1. Mo2VHf in P2/m, no. 10: DFT-PBEsol mean Hf-site bond distance (CN = 14) 2.939 Å
2. NiHfGe2Si2 in C2, no. 5: DFT-PBEsol mean Hf-site bond distance (CN = 14) 2.893 Å